According to r²SCAN+rVV10, the reaction O-H* + Si(nPr)Cl3 → O-Si(nPr)Cl2* + HCl (first ligand exchange) on amorphous SiO2 with 4.1×10¹⁴ OH/cm² (1.45 nm² cell) (remark: one patch of a glass that a learned potential made) has a lower-bound estimate of the transition structure's imaginary frequency of 37 cm-1.
At the r²SCAN+rVV10 level, the etch step (*Si)2(*SiH)SnF + HF(g) + H2O(g) → (*Si)(*SiH)SnF2 + *SiH + H2O(g) (HF breaking the Sn-Si back bond, with H2O as the proton's relay; Sn in place of the reacting Si atom) on (2×1) Si(100) with H on every dimer atom, one each (1.18 nm² cell) shows a lower-bound estimate of the imaginary harmonic frequency at the transition state of 1056 cm-1.
At the r²SCAN+rVV10 level, the etch step (*Si)GeCl3 → *SiCl + GeCl2(g) (GeCl2 leaving; once the site has reacted with 2 HCl) on Cl-covered Si0.5Ge0.5(100) surface (2×1, 1 Cl on each dimer atom) (at the Ge that starts bonded to Cl at 2.15, Cl at 2.16, Cl at 2.16 and Si at 2.45 Å, whose 2.16 Å bond breaks, whose 2.45 Å bond breaks, 1.22 nm² cell) (remark: includes the strain of a crowded layer; one random arrangement of the alloy; so low a frequency is only rough) shows a TS imag. freq. (lower limit) of 36 cm-1.